First-principles data

Task: estimate the r²SCAN result for tetragonal CaIr4B4 (space group P4_2/n, no. 86).
Answer: Re ε_r at 633 nm wavelength 12 and ε″(633 nm) 15